Computed values

[HISS] Ti2InAl (P4/mmm): mean atomic volume = 17 Å³ per atom
[HSE06] CaPt4Ge2 (P4_2/mnm), (001) face, 7.9 Å film: calculated energy gap = 0.0 eV
[HSE06] WPt6Zn (P4/mmm), Vac_Pt⁰ defect (next to 8 Pt, 2 W and 2 Zn), 32-atom cell: DOS within ~0.4 eV of EF = 0.366 states/eV per atom
[LDA] Sn3Ge2Se10 (P-3m1), neutral Se vacancy (site 1 of 5), 45-atom cell: DOS within ~0.4 eV of EF = 0.406 states/eV per atom
[r²SCAN] Ti3Ta2NbRu6 (P-3m1), Nb_Ru⁰ defect (next to 1 Nb, 3 Ta and 4 Ti), 36-atom cell: average outward displacement of the defect's nearest neighbors = -0.008 angstrom, largest host-atom relaxation distance = 0.050 angstrom
[r2SCAN+SOC] MgTiCu4In2 (P4/mmm), V substituting for Ti, 1 in 4: ΔE_sub = 1.2 eV
[mBEEF] Sc4ZrNi2Bi (Fmmm), Mg substituting for Bi, 1 in 4 (remark: doubtful: it includes the strain energy of another functional's geometry): ΔE_sub = 2.2 eV
[optB86b-vdW] SiGe (P4_122), (001) face, 4.2 Å film, hydrogen-capped: calculated energy gap = 2.5 eV; vs observed: Si0.5Ge0.5 (alloy, amorphous): optical gap 1.43 eV (film, hydrogenated a-Si,Ge:H, about 50 at.% Ge, magnetron sputtered, Tauc plot)
[HSE06+D3(BJ)] tantalum carbosulfide (Ta2CS2) (C2/m): DOS within ~0.4 eV of EF = 0.202 states/eV per atom
[HSE06] Ta3V2Pd (Cmmm) (remark: doubtful: it includes the strain energy of another functional's geometry): formation enthalpy = -0.2 eV per atom
[PBEsol] Ta5Ti3Si8 (Cm): calculated energy gap = 0.0 eV
[PBEsol] lead polonide (PbPo) (Fm-3m), (110) face, 9.3 Å film: E_surf = 0.3 J/m2